According to r²SCAN+rVV10, the band of the symmetric Hf-C stretch of CH bonded to two C and Hf (one mode per cell) at the reacting site after the step HfCp(NMe2)3 → Hf(C5H5)(NMe2)2* + NMe2* on unpassivated Si(100) reconstructed into asymmetric dimers with p(2×2) periodicity (1.2 nm² surface cell) (remark: the product may have lower forms) has an average length of the bonds undergoing the stretching vibration of 2.454 Å, a bond-parallel Cartesian force constant k_∥ between the two bonded atoms of 3.8 eV/Å² and a proportion of the band due to the named motion of 59 %.

According to r²SCAN ΔSCF on r²SCAN+rVV10 geometries, a C atom (bonded to 3 C; 3.0 Å above the adsorbate-free surface's top heavy atom) of intact adsorbed Mg(EtCp)2 on hydroxylated α-Al2O3(0001) (15.3 bridging OH/nm²) (at a coverage of 0.73/nm²) (remark: its lab check passed, but had no case like this; partly dissociated, with a bond stretched by over 18%) has an E_B(C 1s) (adsorbate-free surface E_vac = 0, calibrated to one experimental line) of 286.97 eV.

According to DFT (r2SCAN), an O atom (neighbours Ga at 1.82 Å (which has 4 O), Ga at 1.86 Å (4 O), Zn at 1.93 Å (3 O); 2.8 Å from the defect) at an O vacancy holding one H (charge +1; as H on metal; the missing O was bonded to 2 Ga and 1 Zn; nearest metals Ga at 1.8 Å, Zn at 2.0 Å, Ga at 3.1 Å, Ga at 3.5 Å and Zn at 3.6 Å) in a-Ga-Zn-O (cation ratio Ga:Zn = 1:1) (remark: not checked against measurements; a learned potential made the glass; without the cell's charged background, about 0.2 eV higher per unit of positive charge; with the core hole its sign may differ) has an initial-state O 1s core-level shift (CLS) from the mean O binding energy in the defect-free film of 0.23 eV and an O 1s BE shift (initial state only, same atom, defective minus pristine) of 0.30 eV.

According to DFT (r2SCAN), Ce-substituted Zn2SnO4 (P4122) (3.12% Zn-site substitution, [Ce] = 7.7×10²⁰ cm⁻³) (periodically repeated neutral dopants, site with 4 O neighbors, r2SCAN lattice constants of the pristine host, no SOC) (remark: the same calculation in HSE06 missed its lab check; the relaxation didn't fully converge) has a shift of the absorption onset to higher energy on filling the rigid bands of the undoped host with as many electrons of 0.963 eV, an optical effective mass m*_opt from rigidly filling the undoped host's conduction band with as many electrons of 0.399 m0 and an unscreened ħω_p (undoped host, rigid bands, same electron concentration) of 1.63 eV.

According to hybrid DFT (HSE06), V_C near the interface of SiO2 on the 4H polytype of SiC, (11-20) face (in 4H-SiC, 2.3 Å from interface 1, site coordinated by 4 Si) (remark: one site in one model; the carrier is trapped on other atoms nearby; involves a charge that breaks a bond of the interface's own) has a total spin magnetization in charge state 0 of 0.00 μB and a shortest Si-Si distance across the vacancy in charge state 0 of 2.99 Å.

At the optB88-vdW//rev-vdW-DF2 level, the reaction CH3CH2OH* → CH3CHOH* + H* on Ir(111) precovered with 2.5 Me-amd per nm² (1.61 nm² cell, Me-amd: N,N'-dimethylacetamidinate) (remark: the same calculation in rev-vdW-DF2 missed its lab check on clean surfaces' barriers; it binds differently on the clean surface; the clean surface's cell may differ in width) shows a transition-state destabilisation relative to the clean surface, both energies referenced to the gas (positive = less stable) of 0.10 eV.

According to LAK on r²SCAN geometries, an In atom (neighbours O at 2.04, 2.10, 2.10 and 2.32 Å; nearest metal In at 3.16 Å; 1.62 Å from the defect) at an O vacancy with one H 3.3 Å away (charge 0; as H on metal; the missing O was bonded to 3 In; the metals nearest to the vacant site are In at 1.6 Å, In at 2.1 Å, In at 2.4 Å, In at 3.1 Å and In at 3.8 Å) in amorphous In2O3 (a-In2O3) (remark: a learned potential made the glass; this form is never the stable one in HSE06) has an atomic s spin population ρ_s in the PAW sphere of 0.044 electrons, an on-site p spin magnetisation within the PAW radius of 0.045 electrons and a d-projected spin population within the atomic PAW sphere of 0.010 electrons.

At the rev-vdW-DF2//r²SCAN+rVV10 level, the reaction Hf(CF3COO)3* + Cl* + CF3COOH(g) → Hf(CF3COO)4* + HCl(g) at a top Hf atom (originally bonded to 4 O and 3 Cl) on chlorinated m-HfO2(-111), Cl areal density 9.2 × 10¹⁴ cm⁻² (1.31 nm² supercell) (remark: not checked against measurements; includes the strain of a crowded layer; may include a rearrangement of the surface) shows a reaction energy of the ligand's uptake of -0.09 eV.

According to HSE06 on r²SCAN geometries, an In atom (bonded to 5 O; 3.48 Å from the defect) at an O vacancy holding one H (charge -1; as H on metal; the missing O was bonded to 3 In; nearest metals In at 1.9 Å, In at 2.0 Å, In at 2.4 Å, In at 3.0 Å and Ga at 3.5 Å) in a-InGaZnO (In:Ga:Zn = 3:2:1) (remark: such values missed their lab check, which had only other elements; a learned potential made the glass; metals trap two of the electrons, and in HSE06 such forms are almost never as stable as charge +1) has a C_Q (e²qQ/h) of ¹¹⁵In of -107 MHz.

According to DFT (r2SCAN), crystalline InGaZnO4 (R3m) containing 4.9×10²⁰ cm⁻³ of substitutional Ti on 4% of the Zn positions (crystal with separate Ga and Zn layers, neutral dopants in a periodic supercell, undoped r2SCAN lattice parameters, without SOC) (remark: not checked against measurements) has a cell volume times rms matrix element of the dopant potential between conduction states separated by 0.50 Å⁻¹ and lying 0.80 eV from the band edge of 33 eV Å³.

At the DFT (r2SCAN) level, Rh (fcc) sigma-3 (112)[1-10] symmetric tilt grain boundary containing Zn (one segregated atom for every 0.71 nm² of boundary) (remark: only its sign was checked against measurements) shows a solute-induced change in the work of separation per solute atom in the Rice-Wang model, solute staying where cleavage leaves it (negative = embrittling) of -0.45 eV and a ΔW_sep (solute at its as-cleaved surface site) of -0.10 J m⁻².

At the PBEsol ΔSCF on HSE06 geometries level, a Hf atom (bonded to 8 O at 2.04 to 2.66 Å; 4.7 Å from the defect's centre; 0.7 Å into the orthorhombic Hf0.5Zr0.5O2 from the interface) at an O vacancy with added H (charge +3; 1.4 Å into the amorphous SiO2 from the interface) in a stack of o-Hf0.5Zr0.5O2(100) on a-SiO2 (remark: atoms' shifts narrowly missed their lab check; one small model of the interface; the alloy is an ordered stand-in; includes a wider rearrangement of the stack; atoms move off their sites; the passivant doesn't stay bonded at the defect; the frozen core made Hf's shifts 21% too large in test molecules) shows a ΔE_B(Hf 4f) relative to the mean defect-free o-Hf0.5Zr0.5O2 line of 1.25 eV, a Hf 4f initial-state shift relative to the mean line in orthorhombic-phase Hf0.5Zr0.5O2 without the defect of 1.16 eV and a final-state contribution to the Hf 4f core-level shift relative to the average line inside defect-free orthorhombic Hf0.5Zr0.5O2 of 0.09 eV.